First-principles data

Task: estimate the r2SCAN result for LaAu4Ge2 in Cmmm.
Answer: imaginary part of the dielectric constant due to interband transitions at 3 eV 13 and imaginary part of the dielectric constant due to interband transitions at 5 eV 6.5

Task: estimate the r2SCAN result for Sc3PdCu2In3 in P-62m.
Answer: imaginary part of the dielectric constant due to interband transitions at 0.5 eV 30, imaginary part of the dielectric constant due to interband transitions at 0.75 eV 41, imaginary part of the dielectric constant due to interband transitions at 1 eV 27, imaginary part of the dielectric constant due to interband transitions at 1.25 eV 26, imaginary part of the dielectric constant due to interband transitions at 1.5 eV 25 and imaginary part of the dielectric constant due to interband transitions at 2 eV 21